Calculated properties

gas-phase reaction [La(NMe2)3]2 → 2 La(NMe2)3
functional: r2SCAN-D4//PBE0-D3(BJ)
remark: not checked against measurements
dissociation enthalpy at 298 K: 195.0 kJ/mol

isolated Tc⁰–Rh⁰ atom pair, lowest electronic state found
functional: scalar-relativistic r2SCAN
highest occupied orbital energy (1.3 Å apart): -3.74 eV
highest occupied orbital energy (1.4 Å apart): -3.32 eV
highest occupied orbital energy (1.5 Å apart): -3.39 eV
highest occupied orbital energy (1.6 Å apart): -3.49 eV
highest occupied orbital energy (1.8 Å apart): -3.91 eV
highest occupied orbital energy (2 Å apart): -4.43 eV

amorphous InGaZnO4 of low density (4.75 g/cm³), O atom (bonded to 2 In and 1 Ga; 3.97 Å from the defect) at interstitial H (charge -1; as a hydroxyl; nearest metals Zn at 2.4 Å, In at 2.7 Å, Ga at 3.0 Å, Zn at 3.4 Å and Zn at 4.0 Å)
functional: r2SCAN
remark: not checked against measurements; a learned potential made the glass; metals trap two of the electrons, and in HSE06 such forms are almost never as stable as charge +1; includes a lasting rearrangement of the glass; without the cell's charged background, about 0.2 eV higher per unit of positive charge; with the core hole its sign may differ
initial-state O 1s binding-energy shift (relative to its element's mean in the defect-free film): -0.15 eV
initial-state O 1s binding-energy shift (relative to the same atom without the defect): -0.17 eV

amorphous In-Ga-Zn oxide (In:Ga:Zn = 4:2:3), In atom (with a share of the trapped electrons; neighbours O at 2.05, 2.18, 2.25, 2.29 and 2.35 Å; nearest metal In at 2.99 Å; 1.94 Å from the defect) at an O vacancy (charge 0; the missing O was bonded to 3 In and 1 Zn; nearest metals In at 1.9 Å, In at 2.2 Å, Zn at 2.3 Å, In at 2.3 Å and Zn at 3.2 Å)
functional: LAK on r2SCAN geometries
remark: such values missed their lab check, which had only other elements; a learned potential made the glass; it may ionize in a larger cell
quadrupole coupling C_Q of ¹¹⁵In: -225 MHz
field-gradient asymmetry η: 0.70

V_O+2H complex in a-InGaZnO (In:Ga:Zn = 5:1:6), mean over sites
functional: HSE06
remark: a learned potential made the glass; not checked against measurements; a larger cell would probably lower r2SCAN's barrier at some sites
lowest single-hop barrier (charge 0, from two H on metals to one H on metal and a hydroxyl): 1.31 eV
lowest single-hop barrier (charge 0, from two H on metals to H2): 1.48 eV

Sr single atom on pristine 1H-phase MoTe2 monolayer, free-standing, where it lands, in a periodic sheet of 63 atoms
functional: HSE06+rVV10 on r2SCAN+rVV10 geometries
highest filled level relative to the vacuum (on the atom's side): -3.49 eV
lowest empty level relative to the vacuum (on the atom's side): -3.13 eV

an adlayer of CH3C on Si-terminated TiSi(210) (axes b < c < a), 0.97 nm² cell
functional: rev-vdW-DF2
remark: a forced packing, past saturation
work function (11.3 per nm²): 3.50 eV
mean Bader charge per adsorbate (11.3 per nm²): -1.44 e

interstitial O near the interface of amorphous Al2O3 on amorphous InGa3Zn2O8, 0.9 Å into the amorphous InGa3Zn2O8 from interface 2, bonded to 1 Al + 1 In + 1 O at charge +2, bonded to 1 Ga + 1 In + 1 Zn at charge -2
functional: TASK
remark: one site in one model; a metastable level in HSE06; the glass itself may hold the carrier; includes a wider rearrangement of the stack; the defect moves or rebonds away from this site; not converged with the cell's size; its depth differs with its charge; the same calculation in HSE06 missed its lab check
transition level above valence band of amorphous InGa3Zn2O8 (0/-1): 0.44 eV
transition level above valence band of amorphous InGa3Zn2O8 (-1/-2): 0.46 eV